Computed values

According to r2SCAN, CoPd in P-6m2 (+1.5% uniaxial strain along [0001], other dimensions held) has a calculated energy band gap of 0.00 eV. When unstrained Pd0.5Co0.5 (alloy) is measured, the band gap is 0 eV (metallic, no gap).
At the PBEsol level, MoC2 in P6222 shows a calculated energy band gap of 0.00 eV.
According to LDA, rhombohedral potassium niobate in R3m (started as Cc) has a calculated energy band gap of 2.31 eV.
According to LAK, SnReS4 in P3m1 (at 1 GPa) has a calculated energy band gap of 0.00 eV.
According to GLLB-SC, ideal β-cristobalite silica (+3.6% uniaxial strain along [001]) has a calculated energy band gap of 10.00 eV. When unstrained SiO2 (quartz, P3121) is measured, the band gap is 9.0 eV (approximate).
At the PBE0@PBE level, Al2TaNbO8 in Cm shows a calculated energy band gap of 6.38 eV.
At the PBEsol level, nickel(II) telluride in R3m shows a calculated energy band gap of 0.00 eV.
According to HSE06@PBE, ordered Cd0.5Zn0.5ClBr in Cm (+3% biaxial strain in the (100) plane, other dimensions held) has a calculated energy band gap of 4.11 eV.
According to GW (G₀W₀@PBE), zinc-blende gallium phosphide in F-43m has a calculated energy band gap of 2.07 eV. In experiments on it, the band gap is 2.3 eV (p-type).
According to revPBE, HfNb3O8 in Cm (on the lattice of HfTi3O8) has a calculated energy band gap of 0.00 eV.
According to GLLB-SC, GeSi3 in P3m1 (-2.4% biaxial strain in the (0001) plane) has a calculated energy band gap of 0.61 eV.
At the LAK level, InGaNAs in R3m (+3% shear strain between [0001] and [1-100]) shows a calculated energy band gap of 0.00 eV.
According to PBEsol, CsLiZnF4 in P4/mmm (at 8 GPa) has a calculated energy band gap of 3.90 eV.
At the HSE06 level, Al3GaB2N6 in P1 (on the lattice of Al3InB2N6) shows a calculated energy band gap of 5.39 eV.
According to HSE06@PBE, Ca2SnS4 in Ama2 has a calculated energy band gap of 3.38 eV. In experiments on Ca2SnS4 (orthorhombic), the band gap is 2.32 eV.
According to LAK, tin monoxide in Pmn2_1 (-3% biaxial strain in the (010) plane) has a calculated energy band gap of 1.78 eV. Experiment gives unstrained SnO (P4/nmm) a band gap of 0.7 eV.